PBEsol+DMFT predicts that the (001) facet of NbNiO4 (C2/m, no. 12) (thickness t = 12.2 Å) has a highest long-lived on-site d-electron moment in the paramagnetic (PM) phase of 1.334 Bohr magnetons and a largest equal-time local magnetic moment of any d shell of 1.592 Bohr magnetons.
PBEsol+DMFT gives the (100) facet of GdMn2Si2 (I4/mmm, no. 139) (thickness t = 5.8 Å) a highest long-lived on-site d-electron moment in the paramagnetic (PM) phase of 2.879 Bohr magnetons and a largest equal-time local magnetic moment of any d shell of 3.166 Bohr magnetons.
PBEsol+DMFT predicts that FePtTe4 (P2/m, no. 10) has a highest long-lived on-site d-electron moment in the paramagnetic (PM) phase of 0.775 Bohr magnetons, a largest equal-time local magnetic moment of any d shell of 1.750 Bohr magnetons and a m*/m_band of 1.626.
PBEsol+DMFT gives the (001) facet of NiO5Ti2 (Cmcm, no. 63) (thickness t = 14.8 Å) a highest long-lived on-site d-electron moment in the paramagnetic (PM) phase of 1.868 Bohr magnetons and a largest equal-time local magnetic moment of any d shell of 1.911 Bohr magnetons.
PBEsol+DMFT predicts that Au4TiZn3 (Cmmm, no. 65) has a highest long-lived on-site d-electron moment in the paramagnetic (PM) phase of 0.379 Bohr magnetons, a largest equal-time local magnetic moment of any d shell of 1.685 Bohr magnetons and a m*/m_band of 1.224.
PBEsol+DMFT gives CrInS3 (Cmc2_1, no. 36) a highest long-lived on-site d-electron moment in the paramagnetic (PM) phase of 3.150 Bohr magnetons and a largest equal-time local magnetic moment of any d shell of 3.352 Bohr magnetons.
PBEsol+DMFT gives the (101) facet of AuBaNiP (P4/nmm, no. 129) (thickness t = 3.7 Å) a highest long-lived on-site d-electron moment in the paramagnetic (PM) phase of 0.043 Bohr magnetons and a largest equal-time local magnetic moment of any d shell of 0.979 Bohr magnetons.
PBEsol+DMFT gives the (001) facet of Mn3P (Cmcm, no. 63) (thickness t = 5.2 Å) (remark: not the ground state) a highest long-lived on-site d-electron moment in the paramagnetic (PM) phase of 3.838 Bohr magnetons and a largest equal-time local magnetic moment of any d shell of 3.927 Bohr magnetons.
PBEsol+DMFT gives the (10-10) facet of MnGe (manganese monogermanide) (P6/mmm, no. 191) (thickness t = 11.6 Å) a highest long-lived on-site d-electron moment in the paramagnetic (PM) phase of 2.542 Bohr magnetons and a largest equal-time local magnetic moment of any d shell of 2.980 Bohr magnetons.
PBEsol+DMFT gives the (110) facet of Al8Ru (I4/mmm, no. 139) (thickness t = 11.9 Å) a highest long-lived on-site d-electron moment in the paramagnetic (PM) phase of 0.044 Bohr magnetons, a largest equal-time local magnetic moment of any d shell of 1.407 Bohr magnetons and a m*/m_band of 1.028.
PBEsol+DMFT gives a gallium substitutional on platinum in L12 CoPt3 (x_Ga = 16.7%) a highest long-lived on-site d-electron moment in the paramagnetic (PM) phase of 1.542 Bohr magnetons and a largest equal-time local magnetic moment of any d shell of 1.860 Bohr magnetons.
PBEsol+DMFT gives a neutral vacancy on the indium sublattice (6-fold site) in In4MnS8Sn (R3m, no. 160) (cell size N_atoms = 28) (remark: not the ground state) a highest long-lived on-site d-electron moment in the paramagnetic (PM) phase of 3.897 Bohr magnetons and a largest equal-time local magnetic moment of any d shell of 4.022 Bohr magnetons.
PBEsol+DMFT gives a neutral cobalt-on-magnesium antisite in C2Co6GaMg (Fm-3m, no. 225) (cell size N_atoms = 40) a highest long-lived on-site d-electron moment in the paramagnetic (PM) phase of 1.737 Bohr magnetons and a largest equal-time local magnetic moment of any d shell of 1.963 Bohr magnetons.
PBEsol+DMFT predicts that Ta3Mn (Pm-3n) has a highest long-lived on-site d-electron moment in the paramagnetic (PM) phase of 0.849 Bohr magnetons and a largest equal-time local magnetic moment of any d shell of 2.261 Bohr magnetons.
PBEsol+DMFT predicts that the (10-10) facet of C3NbTa2 (P-3m1, no. 164) (thickness t = 10.9 Å) has a highest long-lived on-site d-electron moment in the paramagnetic (PM) phase of 0.078 Bohr magnetons, a largest equal-time local magnetic moment of any d shell of 1.655 Bohr magnetons and a m*/m_band of 1.014.
PBEsol+DMFT gives the (001) facet of Co7Nb2 (C2/m, no. 12) (thickness t = 11.7 Å) a highest long-lived on-site d-electron moment in the paramagnetic (PM) phase of 0.750 Bohr magnetons, a largest equal-time local magnetic moment of any d shell of 1.777 Bohr magnetons and a m*/m_band of 1.820.